Simulation summary

crystal, space group, theory, average volume per atom [Å^3/atom]
CsScS₂, "P3₁21, No. 152", r²SCAN, 35